At the rev-vdW-DF2 level, Hf(CH2) on Si-terminated HfSi(210) (b < c < a setting) shows a closest Hf(ads)–Si(surf) contact of 2.54 Å, a minimum Hf(ads)-Hf(surf) bond distance of 3.13 Å, a closest C(ads)–Hf(surf) contact of 2.32 Å, an internal Hf-C bond length of the adsorbate of 2.08 Å and a longest C–H bond in the adsorbed species of 1.13 Å.